DFT results

r2SCAN+rVV10 gives the (001) surface of LaMnSbTe (No. 129) a work function Φ of 3.8 eV. r2SCAN gives NdFe10Si2 (No. 71) an atomic volume of 13 Å³/atom. r2SCAN predicts that LaCr3 (No. 139) has an atomic volume of 20 Å³/atom. r2SCAN gives MnMoN (P4/nmm) a density ρ of 8.17 g cm⁻³, an E_hull (compound itself excluded from the hull) of 161 meV atom⁻¹, an E_coh of 4.85 eV atom⁻¹ and a DOS at E_F of 0.48 per eV per atom. r2SCAN predicts that BaHfAg4 (Pmma) has a density ρ of 8.36 g cm⁻³, an E_hull (compound itself excluded from the hull) of 26 meV atom⁻¹, an E_coh of 3.47 eV atom⁻¹ and a DOS at E_F of 0.38 per eV per atom. HSE06 predicts that MnScInAlO6 (No. 156) has a calculated min. direct gap of 2.86 eV. r2SCAN predicts that ordered Zr2.5Ti0.5N (No. 47) has an atomic volume of 17 Å³/atom. r2SCAN+rVV10 gives UReO6 (P-3) an atomic volume of 14 Å³/atom. r2SCAN predicts that MgGa2TiO6 (R3) has a magnetization M of 0.0 μB per atom. r2SCAN+U gives iron trifluoride (FeF3) (No. 11) a calculated E_g of 3.7 eV. HSE06 gives Ba2TiSi2O8 (P4bm) a magnetization M of 0.0 μB per atom. a fit to the RPA's screening (on r2SCAN's bands) gives Mg3As2 (Ia-3) a screening wavenumber of 1.11 Å⁻¹.